DFT results

Compound & System & Functional & Remark & Result \\
\hline
clean amorphous Al$_2$O$_3$ & surface Al atom (bonded to 5 O, and to F of the adsorbate; 0.9 Å below the adsorbate-free surface's top heavy atom) beside intact adsorbed WF6, surface coverage 0.90 nm⁻² & r2SCAN ΔSCF on r2SCAN+rVV10 geometries & its lab check passed, but had no case like this; one small patch, and a learned potential made the glass; partly dissociated, with a bond stretched by over 18%; at best metastable, as a reacted form is lower & ΔE$_B$(Al 2p3/2) relative to the substrate line 0.34 eV; initial-state contribution to the Al 2p3/2 core-level shift relative to the substrate peak 0.19 eV; Al 2p3/2 final-state shift vs. the substrate line 0.15 eV \\
amorphous 1:4:1 indium-gallium-zinc oxide & O atom (bonded to 1 In and 2 Ga; 2.72 Å from the defect) at an O vacancy holding two H (charge 0; as two H on metals; the missing O was bonded to 3 Ga and 1 Zn; nearest metals Ga at 1.7 Å, Ga at 2.0 Å, Ga at 2.4 Å, Zn at 2.7 Å and Ga at 3.5 Å) & LAK on r2SCAN geometries & such values missed their lab check; a learned potential made the glass & ¹⁷O QCC (C_Q) 5.17 MHz \\